bare Ru(0001), reaction Hhfac → hfac* + H* (by O-H scission; Hhfac = hexafluoroacetylacetone (enol)), 1.01 nm² cell; r2SCAN+rVV10; O–H separation at the saddle point for the bond that breaks: 1.34 Å; lower limit of the transition-state imaginary frequency: 1347 cm^-1